Calculations on As1 C1 La3 (Pm-3m) with LDA (VWN) yield a N(E) within ~0.2 eV of EF of 0.755 states/eV per atom.
With DFT (r2SCAN), we obtain for Hg1 Se1 Sn1 (P3m1) a lowest q = 0 optical phonon frequency ν_opt (minus sign if imaginary) of 57.73 cm^-1.